{"compound": "Rb₃SbF₆", "space_group": "R3", "method": "mBJ", "electron band mass [m0]": 4.98}
{"compound": "Sr₃SnHf₂O₉", "space_group": "P4/mmm", "system": "at p = 1.5 GPa", "method": "mBJ", "electron band mass [m0]": 0.50}
{"compound": "C₆H₅NO₃", "space_group": "P2₁/m", "system": "at p = 1 GPa", "method": "HSE06+D3(BJ)", "electron band mass [m0]": 1.90}
{"compound": "C₄Cl₃CoO₄Sn", "space_group": "R3", "method": "r²SCAN+rVV10", "electron band mass [m0]": 2.64}
{"compound": "C7H5NO5", "space_group": "P-1", "system": "+1.6% biaxial strain in the (100) plane", "method": "HSE06+D3", "electron band mass [m0]": 3.50}
{"compound": "LiBaAgHfS₄", "space_group": "P-42c", "method": "r2SCAN", "electron band mass [m0]": 0.81}
{"compound": "K₂MnCl₄Br₂", "space_group": "I4/mmm", "system": "+1.2% [001] uniaxial strain", "method": "PBEsol", "electron band mass [m0]": 0.67}
{"compound": "C4H8N10O8", "space_group": "P-1", "method": "TASK", "remark": "doubtful", "electron band mass [m0]": 5.11}
{"compound": "CS₂", "space_group": "P4₂/mnm", "system": "+2.25% isotropic strain within the (001) plane", "method": "r²SCAN+D3(BJ)", "remark": "doubtful", "electron band mass [m0]": 1.45}
{"compound": "Cs2TlCl5", "space_group": "I4mm", "system": "-1.5% uniaxial strain along [110]", "method": "WC", "electron band mass [m0]": 0.72}
{"compound": "C₁₉H₁₄F₆N₂", "space_group": "P-1", "system": "at p = 1.5 GPa", "method": "LDA", "remark": "doubtful", "electron band mass [m0]": 7.89}
{"compound": "C₁₂H₈AgN₅Te₃", "space_group": "C2", "method": "r2SCAN", "electron band mass [m0]": 2.30}